Calculated properties

ordered Si0.5Ge0.4Sn0.1 [C2] | HSE06 | calculated gap between filled and empty levels: 0.952 eV
InGa5AlAs7 [R3m], neutral As vacancy (site 4 of 7), 42-atom cell | HSE06 | calculated gap between filled and empty levels: 0.000 eV
In3Al2NP4 [Cm], Fe substituting for Al (Fe_Al) (next to 4 P), substituted fraction x = 1/6 | B1WC (remark: doubtful: the moment doesn't fit the electron count, so bands are partly filled on this k-mesh) | calculated gap between filled and empty levels: 0.000 eV | net spin moment of the cell: 4.498 μB | largest spin moment on one atom: 3.586 μB
K3NaP2O6F2 [P-3m1], neutral P self-interstitial (P_i), 42 atoms/cell | DSH | calculated gap between filled and empty levels: 4.681 eV | net spin moment of the cell: 1 μB | largest spin moment on one atom: 0.118 μB
ordered Ba0.75Ca0.25Se [Cmmm], Sb substituting for Se (Sb_Se) (next to 5 Ba and 1 Ca), substituted fraction x = 1/16 | PBEsol0 | calculated gap between filled and empty levels: 1.252 eV | net spin moment of the cell: 1 μB | largest spin moment on one atom: 0.534 μB
InGa4NAs4 [R3m], neutral Ga vacancy defect (Vac_Ga) (site 1 of 4), 40 atoms/cell | HSE06 | calculated gap between filled and empty levels: 0.000 eV
CaIn2O4 [Cmcm], P substituting for O (P_O) (next to 2 Ca and 3 In), substituted fraction x = 1/16 | HSE06 | calculated gap between filled and empty levels: 1.018 eV | net spin moment of the cell: 1 μB | largest spin moment on one atom: 0.416 μB
stannite Cu2HgSnSe4 [I-42m], Al substituting for Sn (Al_Sn), substituted fraction x = 1/4 | r2SCAN | calculated gap between filled and empty levels: 0.000 eV
In5AlAs3Sb3 [Pm], Zn substituting for In (Zn_In) (site 4 of 5), substituted fraction x = 1/10 | PBEsol | calculated gap between filled and empty levels: 0.000 eV
Ta3Nb3AsP5 [P1], neutral Nb-on-P antisite (Nb_P) (site 2 of 5), 48 atoms/cell | HSE12 | calculated gap between filled and empty levels: 0.000 eV
beta-TeO3, Ru substituting for Te (Ru_Te), substituted fraction x = 1/8 | Hartree-Fock | calculated gap between filled and empty levels: 7.309 eV
ordered GaP0.25As0.75 [P-4m2], neutral Ga-on-As antisite (Ga_As) (site 2 of 2), 32 atoms/cell | LDA | calculated gap between filled and empty levels: 0.000 eV
Ba2V3O9 [P21], La substituting for Ba (La_Ba) (10-fold site), substituted fraction x = 1/4 | AM05 (remark: doubtful) | calculated gap between filled and empty levels: 0.000 eV
SnZnO2 [P-1], neutral Sn self-interstitial (Sn_i), 32 atoms/cell | BEEF-vdW | calculated gap between filled and empty levels: 0.197 eV
ordered Sn0.25Si0.25Ge0.5 [Amm2], Sb substituting for Si (Sb_Si), substituted fraction x = 1/8 | LDA | calculated gap between filled and empty levels: 0.000 eV
In7N2PAs4 [Imm2] | HSE06 | calculated gap between filled and empty levels: 0.047 eV
InAl3B2As6 [P1], Ge substituting for B (site 1 of 2), 1 in 4 | HSE06 | calculated gap between filled and empty levels: 0.000 eV
Ge5Si [P31m], As substituting for Si (As_Si), 25% As doping | r2SCAN | calculated gap between filled and empty levels: 0.000 eV
LaAgInGa [F-43m] | LDA | calculated gap between filled and empty levels: 0.000 eV
Cd5Hg2Te7 [Cm], neutral Hg vacancy defect (Vac_Hg) (site 1 of 2), 42 atoms/cell | HSE06 | calculated gap between filled and empty levels: 0.000 eV
ordered Sn0.8Ge0.2Te [C2/m], neutral Sn-on-Te antisite (Sn_Te) (site 1 of 3), 30 atoms/cell | HSE06 | calculated gap between filled and empty levels: 0.000 eV
ordered In0.75Ga0.25As [P3m1], Sn substituting for Ga (Sn_Ga), substituted fraction x = 1/4 | LDA | calculated gap between filled and empty levels: 0.000 eV
Bi3AsS6 [Cmc21], Sb substituting for S (Sb_S) (next to 1 As and 3 Bi), substituted fraction x = 1/24 | r2SCAN | calculated gap between filled and empty levels: 0.397 eV
Cu2CdSnS2Se2 [Fmm2], Bi substituting for Se, 1 in 8 | r2SCAN | calculated gap between filled and empty levels: 0.000 eV
ScTaS4 [P2/m], Bi substituting for S (next to 2 Sc and 1 Ta), 1 in 16 | LDA | calculated gap between filled and empty levels: 0.000 eV
Ti6Al2O [Fm-3m], W substituting for Ti (W_Ti), substituted fraction x = 1/24 | HSE06 | calculated gap between filled and empty levels: 0.000 eV
akimotoite (MgSiO3) [R-3], Ru substituting for Si, 1 in 14 | DD-r²SCANH | calculated gap between filled and empty levels: 4.703 eV | net spin moment of the cell: 2 μB | largest spin moment on one atom: 1.674 μB
Cd2HgSeTe2 [Cmc21], Ga substituting for Cd, 8.33% Ga | LDA | calculated gap between filled and empty levels: 0.000 eV
MgAuF5 [P-1], neutral F vacancy defect (Vac_F) (site 1 of 3), 28 atoms/cell | HSE06 | calculated gap between filled and empty levels: 1.665 eV | net spin moment of the cell: 1 μB | largest spin moment on one atom: 0.634 μB
Ru4Al7Sb [P-1], near pair | HSE06 | calculated gap between filled and empty levels: 0.000 eV
CuSbTe [Pnma], Mn substituting for Cu (Mn_Cu), substituted fraction x = 1/8 | rVV10+U (remark: doubtful: the moment doesn't fit the electron count, so bands are partly filled on this k-mesh) | calculated gap between filled and empty levels: 0.000 eV
W3MoS5Te3 [Pm], neutral S vacancy (site 5 of 5), 24-atom cell | optB88-vdW | calculated gap between filled and empty levels: 0.000 eV